DFT results

1. rhombohedral thallium indium phosphide TlInP2 in R3m, rhombohedral: LDA lowest zone-center optical phonon frequency (negative if imaginary) 43.14 cm^-1